Computed values

TaRu(101) (P4/mmm)/Sc2O2S(0001) (P63/mmc) interface by r2SCAN+rVV10 with HSE06 band edges (remark: this method failed a lab check: a barrier's change between two metals on one substrate) => n-SBH 0.978 eV, p-SBH 2.26 eV